Calculated properties

DFT (r2SCAN) predicts that Pt<sub>6</sub>AgSn (P4/mmm) has a mean imaginary dielectric constant ε₂ due to interband transitions at wavelengths of 800 to 2500 nm of 43. DFT (r2SCAN) predicts that V3Rh2 (I4/mmm) has an ω<sub>p</sub> of 4.25 eV, a Fermi velocity v<sub>F</sub> (rms) of 2.89 ×10⁵ m/s, a ρλ of 8.84 ×10⁻¹⁶ Ω m², a minimum unscreened plasma frequency of 3.23 eV, a maximum plasma frequency of 4.68 eV and a ρ × λ (best axis) of 7.65 ×10⁻¹⁶ Ω m². DFT (r2SCAN) gives YHfNi<sub>2</sub> (P4/mmm) a D(E<sub>F</sub>) of 0.85 per eV per atom. r²SCAN+rVV10 gives C<sub>14</sub>H<sub>8</sub>Se<sub>2</sub> (P2<sub>1</sub>/c) a bulk modulus of 11 GPa.